Simulation summary

With RPBE, we obtain for a Ge dangling bond back-bonded to three Ge atoms near the GeO2/Ge(001) interface (0.9 Å into the Ge from interface 1, total charge 0, reaction: Ge-H + H2O → Ge-OH + H2) (remark: one path at one site in one model; the products have a lower arrangement; not checked against measurements) an energy of the final state relative to the neutral passivated site alone and H2O in the gas of 1.48 eV.

Calculations on a Si dangling bond (backed by three Si, a model of the Pb1 centre) near the interface of Si(001)/Si4O5N2 system (1.0 Å into the Si from interface 2, total charge 0, reaction: Si-H + H2O → Si-OH + H2) with r2SCAN meta-GGA (remark: one path at one site in one model; the bonds that change differ from those named; the products have a lower arrangement; not checked against measurements) yield an energy of the final state relative to the neutral passivated site alone and H2O in the gas of 0.35 eV.